crystal & symmetry & theory & mean atoms-in-molecules (AIM) charge on Hf [e] & mean atoms-in-molecules (AIM) charge on Zr [e] & mean atoms-in-molecules (AIM) charge on Ni [e] \\
\hline
ordered Hf$_{1.5}$Zr$_{0.5}$Ni & Fmm2 & DFT-r2SCAN & 0.73 & 0.85 & -1.53 \\